Calculated properties

LAK on r2SCAN geometries gives the F-43m AlAs host with tin incorporated at 1.56% of the aluminum lattice positions (3.4×10²⁰ cm⁻³) (periodic dopants in the neutral charge state, lattice vectors of the r2SCAN-relaxed undoped host, spin-orbit effects omitted) (remark: the same calculation in HSE06 missed its lab check; its carriers are neither clearly free nor bound) a calculated change in the band gap on doping (between the host-like band edges) of -0.009 eV.

a mean-field microkinetic model on RPBE//rev-vdW-DF2 (worse than guessing on published processes) gives thermal ALD of MoSi2 on Mo/Si-terminated tetragonal MoSi2(110) from Mo(CO)6, then SiH3N(CH3)2 (doses: 10 Pa for 2 s then 100 Pa for 10 s, with 5 s purges) (remark: this model missed its lab check; growth from the precursor alone may be false; the model has no sink for the precursor's carbon, so any that stays limits growth; saturation is unsure, as dense layers rebuild the surface; no growth of MoSi2; that may be false, as this functional puts deposition too far uphill) a net Mo growth per cycle (300 °C) of 0.00 atoms/nm², a net Si growth per cycle (300 °C) of 0.00 atoms/nm², a net Mo growth per cycle (400 °C) of 0.00 atoms/nm² and a net Si growth per cycle (400 °C) of 0.00 atoms/nm².

r2SCAN+rVV10 predicts that the band of the antisymmetric Si-O stretch of O bonded to two Si (one mode per cell) at the reacting site before the step O-SiH3* + H2O → O-SiH2(OH)* + H2 (earlier: SiH3(NiPr2) binds at O-H and loses NiPr2 as HNiPr2) on alpha-cristobalite SiO₂ (101) surface carrying 4.9 × 10¹⁴ single silanols/cm² (in-plane cell area of 1.6 nm²) has a mean length of the stretching bonds of 1.618 Å and a Cartesian force constant between the bond's two atoms (along the bond) of 27.2 eV/Å².

r2SCAN+rVV10 gives Hf(NMe2)4 adsorbed on β-Si3N4(10-10) with 4.5 NH2 and 4.5 NH per nm² (non-dissociative adsorption, θ = 0.76 nm⁻²) a shortest bond from adsorbate Hf to surface N of 2.40 Å, a largest change in Hf-N bond length on adsorption of 0.144 Å and a largest change in C-H bond length on adsorption of 0.012 Å.

r2SCAN+rVV10//rev-vdW-DF2 predicts that the reaction MoOCl3* → MoOCl2* + Cl* on Mo(110) precovered with 10.7 Si per nm² (1.12 nm² cell) (remark: the same calculation in rev-vdW-DF2 missed its lab check on clean surfaces' barriers) has an energy of the transition state relative to the gas-phase reactant of -2.47 eV and an energy of the transition state less that on the clean surface, both relative to the gas of 3.10 eV.

r2SCAN ΔSCF predicts that the fluorine-nitrogen pair (F_{O}–N_{O}) in rhombohedral perovskite lanthanum aluminate (charge 0, atom: N with 2 Al at 1.88 to 1.91 Å and 4 La at 2.52 to 2.76 Å, part of the defect) (remark: such values missed their lab check) has a core-level N 1s binding-energy shift (relative to N on O's site at charge -1) of 0.22 eV, an initial-state part of the N 1s shift (relative to N on O's site at charge -1) of 0.22 eV and a final-state (screening) part of the N 1s shift (relative to N on O's site at charge -1) of 0.00 eV.

TASK gives a germanium monovacancy near the interface of GeO₂ with the (001) face of germanium (0.9 Å into the Ge from interface 1, at a site bonded to 2 Ge + 2 O) (remark: one site in one model; one charge is only metastable; the defect moves or rebonds away from this site; includes a wider rearrangement of the stack; the carrier is trapped on other atoms nearby; not converged with the cell's size; the same calculation in HSE06 missed its lab check) a transition level above valence band of Ge (0/-1) of 1.05 eV.

HSE06 on r2SCAN geometries gives an O atom (bonded to 2 In and 1 Ga; 3.68 Å from the defect) at an O vacancy (charge 0; the missing O was bonded to 1 In and 2 Ga; nearest metals In at 1.5 Å, Ga at 1.8 Å, Ga at 2.5 Å, Ga at 3.0 Å and Ga at 3.6 Å) in a-InGaO (In:Ga = 1:1) (remark: such values missed their lab check; a learned potential made the glass) a quadrupole coupling C_Q of ¹⁷O of 4.29 MHz.

r2SCAN meta-GGA gives an O-vacancy center near the dielectric/semiconductor interface of HfO₂/SiO₂/s-Si₀.₇₅Ge₀.₂₅(001) (strained to Si) (0.3 Å into the Si0.75Ge0.25 from interface 1, the upper (001) face of Si0.75Ge0.25 against SiO2, total charge 0, reaction: Si-Si + H2S → Si-SH + H-Si) (remark: one path at one site in one model; an end point may not be fully relaxed; more than one step, with one saddle converged; not checked against measurements) a forward barrier of 1.69 eV.

DFT (PBEsol) gives a nitrogen atom occupying a sulfur lattice site (N_{S}) in 2H-tungsten disulfide (2H polytype, at the measured lattice, charge -1, C3v symmetry, local vibrational mode: the highest of 3) a harmonic wavenumber of 588 cm-1.

r2SCAN+rVV10 gives zinc blende Zn0.67Mg0.33O with Ge on 4.17% of the cation sites and compensating vacancies on 4.17% of the cation sites (stress-free, one quasi-random Zn28Mg16Ge2O48 cell) a volume per cation site of 23.55 Å³.

PBE0-D3(BJ)/SMD//B3LYP-D4 with no outer waters gives [Ge(OH)₆]2- + C₆H₅NO₂ = [Ge(C₆H₄NO₂)(OH)₅]2- + H₂O (aqueous) (ligand, in any protonation state: picolinate) (remark: not checked against measurements, and ωB97M-V/SMD's mean absolute error on binding constants is 9.3 log units) a log10 of the equilibrium constant at 25 °C of 6.0.

harmonic transition-state theory on optB88-vdW//rev-vdW-DF2 gives the reaction Rh(MeCp)(chd)* → Rh(cyclo[C(CH2)CHCHCHCH])(chd)* + H* on Rh(211) precovered with 7.9 O per nm² (1.78 nm² cell, chd: 1,3-cyclohexadiene) (remark: the same calculation in rev-vdW-DF2 missed its lab check on clean surfaces' barriers; the layer rearranges into a higher form than its reference, and a lower one may exist; an adsorbate's ring lies on the surface, and has nearly left its metal; may be too fast, as any rise to the separated fragments isn't counted) a log10 of the forward rate constant in s⁻¹ (200 °C) of 8.2, a log10 of the forward rate constant in s⁻¹ (300 °C) of 9.0 and a log10 of the forward rate constant in s⁻¹ (400 °C) of 9.5.

r2SCAN on HSE06 geometries predicts that the hafnium-silicon pair (Hf_{Al}–Si_{Al}) in aluminum nitride (charge +1, spin 1/2, about C1 symmetry, nucleus: Hf with 5 N at 2.02 to 2.76 Å, part of the defect and with the most spin) (remark: hardly checked against measurements for such a metal; sensitive to the k-mesh; rough, as it's sensitive to the k-mesh; the orbital term is left out, and may be large; the isotropic part lacks core polarization) has an isotropic ¹⁷⁷Hf hyperfine coupling a of 22.4 MHz and an axial ¹⁷⁷Hf hyperfine coupling b (A∥ = a + 2b) of -5.64 MHz.

r2SCAN meta-GGA predicts that a cadmium atom occupying a lithium lattice site (Cd_{Li}) in ferroelectric lithium niobate (#161) has a distance from the Cd atom to its nearest neighbour, O (charge +1) of 2.15 Å and a displacement of the Cd atom from the lattice site (charge +1) of 0.25 Å.

r2SCAN + Kubo-Greenwood on PBEsol geometries gives randomly placed Ga atoms on Ir sites in Ir (Fm-3m) (2.9 per 100 lattice sites, atoms at rest, averaged over directions) a residual resistivity of 11.2 μΩ cm and a residual resistivity per defect concentration of 3.9 μΩ cm per % of sites.

HSE06 on r2SCAN geometries predicts that the recoil ejection of SiI from the surface of (111) face of silicon with I at a coverage of 0.9 nm⁻² substituting for H in an original termination of one H per outermost atom (entire SiI fragment knocked perpendicularly away from the surface, initially held by 3 Si–Si bonds with its Si atom 2.49 Å lower than the highest atom, lateral cell area 1.15 nm², 0 K) (remark: the same calculation in r2SCAN missed its lab check on differences between elements' cohesive energies) has a frozen-atom removal energy (to take neutral SiI far away with every atom frozen) of 6.45 eV.

optB88-vdW//rev-vdW-DF2 predicts that c-[CCHCHCHCHCH]* → CHCHCHCHCCH* on W(110) (remark: not checked against measurements) has a reaction energy (each species adsorbed separately) of -1.19 eV.

rev-vdW-DF2 gives an ordered monolayer of the sulfonic acid C10H5F17O3S (R-SO3H → RSO3* + H*, R = 1H,1H,2H,2H-perfluorodecyl, H* on a surface anion) on clean monoclinic ZrO₂(-111) (remark: this kind of calculation missed its lab check) a packing density with the lowest energy per molecule (out of 2.25 and 3.38) of 2.25 molecules/nm².

r2SCAN with semicore states gives an O atom (bonded to 3 In and 1 Ga at 1.86 to 2.37 Å) in amorphous In-Ga oxide (In:Ga = 2:1) (defect-free, quenched sample 8) (remark: such values missed their lab check; a learned potential made the glass) a quadrupole coupling C_Q of ¹⁷O of -2.62 MHz.

HSE06 hybrid DFT predicts that a silver atom occupying a zinc lattice site (Ag_{Zn}) in MgZnO₂ (#26) (ordered compound, μ_i set to the pure elements) (remark: not checked against measurements) has a formation energy with Fermi level in mid gap of 4.46 eV, a most stable charge with Fermi level in mid gap of -1 e, a formation energy with Fermi level at valence band top (charge +1) of 3.99 eV, a formation energy with Fermi level at valence band top (charge 0) of 4.63 eV and a formation energy with Fermi level at valence band top (charge -1) of 6.39 eV.

transition-state theory on r2SCAN+rVV10 gives the ligand transfer F* + GeCl4 → Cl* + GeFCl3, which hands Cl to a top Al atom (originally bonded to 2 O and 2 F) on fluorinated α-Al2O3(0001), with 10.2 F per nm² (1.37 nm² cell) (remark: this method missed its lab check on barriers; the products lie above the transition state; the starting site has a lower form) a log10 of the rate of crossing the barrier in s⁻¹ (from the gas at 1 Torr, per free site, 150 °C) of 0.4, a log10 of the rate of crossing the barrier in s⁻¹ (from the gas at 1 Torr, per free site, 250 °C) of 0.5, a log10 of the rate of crossing the barrier in s⁻¹ (from the gas at 1 Torr, per free site, 350 °C) of 0.5, a log10 of the rate constant of crossing the barrier in s⁻¹ (from the adsorbed state, 150 °C) of 7.1, a log10 of the rate constant of crossing the barrier in s⁻¹ (from the adsorbed state, 250 °C) of 8.0 and a log10 of the rate constant of crossing the barrier in s⁻¹ (from the adsorbed state, 350 °C) of 8.7.

r2SCAN meta-GGA gives a free-standing 0.62 nm thick (010) film of TiSi2 (Fddd) (with a the shortest axis and c the longest, 9 atomic layers, both faces Si-terminated and cut 0.72 Å above the next Ti layer, with 4.9 N atoms/nm² adsorbed in an ordered layer on the top face, 300 K, current along [10-1]) (remark: not checked against measurements; partly reconstructed from the ideal cut) a ballistic conductance per width of 2.66 G₀/nm, a ballistic conductance per cross-sectional area of 0.334 ×10¹⁵ S/m², a ratio to the bulk's ballistic conductance per area of 0.573, a ratio to the bulk's conductivity (at the same constant relaxation time) of 0.224 and a ratio to the clean film's ballistic conductance (along the same crystal direction) of 0.718.

r2SCAN+rVV10 gives a zero-bias junction of FE Hf₀.₅Zr₀.₅O₂(001) (Pca2_1) with O-terminated RuO₂(100) on both sides (8 cation planes thick, ordered alloy, rutile RuO2 strained to fit the film, abrupt single-domain model, polarization counted from cubic fluorite, with 1 O added for each outermost cation at its top interface, polarized away from the top interface) (remark: not checked against measurements; sensitive to spin) an electric displacement field in the film's middle of 28.7 μC/cm².

r2SCAN meta-GGA gives GaAlAs₂ in the P-4m2 structure with 3.12% substitution of Ga by Mg (3.4×10²⁰ cm⁻³) (ordered alloy phase, periodic dopants in the neutral charge state, lattice vectors of the r2SCAN-relaxed undoped host) (remark: the same calculation in HSE06 missed its lab check) a change from spin-orbit coupling in the optical effective mass (undoped host with as many holes in rigid bands) of 23 %.

r2SCAN+rVV10 predicts that a surface Hf atom (bonded to 5 O, and to S of the adsorbate; 0.8 Å below the adsorbate-free surface's top heavy atom) beside intact adsorbed H2S on clean m-HfO₂(001) (surface concentration Γ = 0.95 nm⁻²) (remark: the surface is metastable, as it has a lower form; at best metastable, as a reacted form is lower) has a shortest bond length Hf-O of 1.98 Å, a longest bond length Hf-O of 2.31 Å and a bond length Hf-S (to the adsorbate) of 2.75 Å.

r2SCAN meta-GGA gives cobalt at the coincidence-lattice interface between the (110) face of Mo and the (001) face of TiN (1 solute per 0.84 nm², 12:10 surface unit cell match, twist angle 26.2°, TiN strain -1.9% and -4.1%) (remark: this method missed its lab check; an idealized interface, with no sites tried inside the TiN; the fracture surfaces are metastable) a Rice-Wang change in the work of separation per solute atom (negative if embrittling) (solute on the TiN fracture surface) of 3.23 eV and a change in the work of separation per area (solute on the TiN fracture surface) of 0.61 J/m².

HSE06 on r2SCAN geometries gives α-Ga₂O₃ (R-3c) containing 2.6×10²¹ cm⁻³ substitutional Zr on Ga sites (6.25% site fraction) (periodic dopants in the neutral charge state, lattice vectors of the r2SCAN-relaxed undoped host, spin-orbit effects omitted) (remark: not checked against measurements) a Fermi level above the conduction band edge (undoped host with as many electrons in jellium) of 1.926 eV.

DD-PBE0 on HSE06 geometries predicts that the tin-vacancy pair (Sn_{Ga}–V_{Ga}) in gallium nitride (charge 0, spin 1, about Cs symmetry, nucleus: Sn with 4 N at 1.98 to 2.11 Å, part of the defect, 4.62 Å from the atom with the most spin) (remark: the isotropic part lacks core polarization) has an isotropic ¹¹⁹Sn hyperfine coupling a of 16.0 MHz and an axial ¹¹⁹Sn hyperfine coupling b (A∥ = a + 2b) of -0.89 MHz.

r2SCAN+rVV10 on rescaled r2SCAN geometries predicts that helium in an interstitial position (Heᵢ) in hafnium nitride (#225) (preferred site, He with 4 N and 4 Hf as neighbors, referenced to gas-phase He) (remark: not checked against measurements) has a solution energy (without zero-point energy) of 4.34 eV and a solution energy (with zero-point energy from r2SCAN) of 4.48 eV.

r2SCAN+rVV10 predicts that a perovskite cell of 8 SrZrO₃ units with 6 of its zirconium atoms replaced by hafnium (stress-free P21/m structure, one SQS configuration) (remark: not checked against measurements) has a largest displacement of O from its ideal site of 0.45 Å.

DFT (PBEsol) predicts that a single Mo adatom on Ti(0001) under 3% of biaxial tension (remark: functionals disagree on its spin) has a distance to the nearest Ti atom (at its lowest site) of 2.35 Å, a height above the clean surface's outermost atom (at its lowest site) of 1.49 Å and a magnitude of its Hirshfeld spin moment (at its lowest site) of 0.00 μB.